## clean (110) surface of tungsten, tetrakis(dimethylamido)zirconium adsorbed on a full inhibitor layer of bis(dimethylamino)dimethylsilane (bound by SiMe2(NMe2)2 → SiC4H12N* + C2H6N*; 1.3 per nm²), 1.48 nm² slab cell, gas phase at 10 Pa
transition-state theory on optB88-vdW//r²SCAN+rVV10 results
remark: not checked against measurements; with estimated vibrations
log10 of the equilibrium site occupancy (fraction of sites) by the intact molecule at 250 °C, neglecting reactions: -6.6

## amorphous SiO2 surface with an OH density of 4.1 nm⁻², butylphosphonic acid adsorbed, 1.45 nm² slab cell, gas phase at 10 Pa
transition-state theory on r²SCAN+rVV10 results
remark: not checked against measurements; one patch of a glass that a learned potential made; the slab has a lower form
log10 of the equilibrium site occupancy (fraction of sites) by the intact molecule at 250 °C, neglecting reactions: -1.5

## amorphous Si3N4 with 4.3 NH2 and 4.3 NH per nm², tetrakis(tert-butoxo)hafnium adsorbed on a full inhibitor layer of acetylacetone (enol) (bound by Hacac + NH2* → C5H7O2* + NH3; 3.4 per nm²), 1.16 nm² cell, gas at 10 Pa
transition-state theory on r²SCAN+rVV10 results
remark: not checked against measurements; crowded by its periodic images; one patch of a glass that a learned potential made; the slab has a lower form; with estimated vibrations
log10 of the equilibrium site occupancy (fraction of sites) by the intact molecule at 250 °C, neglecting reactions: -8.2

## bare Cu(111), HfI4 adsorbed, 0.88 nm² cell, gas at 10 Pa
transition-state theory on optB88-vdW//r²SCAN+rVV10 results
remark: not checked against measurements
log10 of the equilibrium site occupancy (fraction of sites) by the intact molecule at 250 °C, neglecting reactions: 0.0

## clean TiN(100), bis(ethylcyclopentadienyl)ruthenium adsorbed on a full inhibitor layer of butylamine (bound by BuNH2 → C4H10N* + ½ H2; 5.6 per nm²), 1.78 nm² slab cell, gas phase at 10 Pa
transition-state theory on optB88-vdW//r²SCAN+rVV10 results
remark: not checked against measurements; its electronic state is in doubt; with estimated vibrations
log10 of the equilibrium site occupancy (fraction of sites) by the intact molecule at 250 °C, neglecting reactions: -9.0

## clean (0001) surface of ruthenium, HfCl4 adsorbed on a full inhibitor layer of butylamine (bound by BuNH2 → C4H10N* + ½ H2; 2.5 per nm²), 1.57 nm² slab cell, gas phase at 10 Pa
transition-state theory on r²SCAN+rVV10 results
remark: not checked against measurements; with estimated vibrations
log10 of the equilibrium site occupancy (fraction of sites) by the intact molecule at 250 °C, neglecting reactions: -4.1